Simulation summary

* CrAuF6 (R-3), neutral F interstitial, 32-atom cell: DFT-r2SCAN (remark: doubtful: the moment doesn't fit the electron count, so bands are partly filled on this k-mesh) total magnetization of the cell 8.784 μ_B, maximum site-projected spin moment 2.355 μ_B
* Co2CuSn4 (R-3m), (10-11) surface, 10.5 Å film: SevenNet-0 (machine-learned potential) γ_surf 0.7 J/m²
* CaMgP (#139), neutral Ca vacancy, 30-atom host supercell, chemical potentials taken from the elemental phases: rVV10 (remark: doubtful: it includes the strain energy of another functional's geometry) E_f 2.5 eV
* InGaAl3P5 (R3m), (11-20) surface, 7.8 Å film: HSE03 calculated smallest valence-to-conduction band gap at the same k-point 2.132 eV
* Ca3PdIn3Sn2 (#189): DFT-HSE06 (remark: doubtful: it includes the strain energy of another functional's geometry) formation enthalpy -0.7 eV atom⁻¹
* GaAlNP(110) surface (#26), 15.2 Å thin film: r²SCAN+D3(BJ)-ATM γ_surf 0.9 J/m²
* Ti4GaGe7 (#5), neutral Ga vacancy, 48-atom host supercell, chemical potentials taken from the elemental phases: DFT-HSE06 (remark: doubtful: it includes the strain energy of another functional's geometry) E_f 1.4 eV
* MgCdZnO3 (#10), Ga substitutional on Zn (site 2 of 2), x_Ga = 25%: DFT-r2SCAN unit cell dimension a 5.481 Å, lattice constant b 3.129 Å, lattice constant c 7.670 Å, mean distance between the dopant and its 6 nearest neighbours 2.031 Å, ΔV/V (per-atom volumes) 1.042 %